Computed values

r2SCAN+D3(BJ)-ATM run on monoclinic Ga2O3ScZr6 (space group C2/m, No. 12) finished: DOS within ~0.4 eV of E_F = 0.647 states/eV per atom
PBEsol run on trigonal F6InMnV (space group P312, No. 149) finished: lowest optical phonon frequency at Γ (imaginary shown as negative) = 52.12 cm^-1
HSE06 run on rhombohedral calcium zirconium trioxide (CaZrO3) (space group R3c, No. 161) finished: theoretical band gap = 6.08 eV
SG4 run on tetragonal Br4Rb2Se (space group I4/mmm, No. 139), biaxial ε_∥ = +2%, (110) plane finished: theoretical band gap = 1.91 eV